Within RPBE, CoCuZnAl (P4mm) (at 8 GPa) is found to have a magnetic moment of 0.04 μ_B/atom. CoAu2AgSn4 (P2/m) (+1% uniaxial strain parallel to [010]) was studied in DFT-PBEsol, where its magnetic moment equals 0.04 μ_B/atom.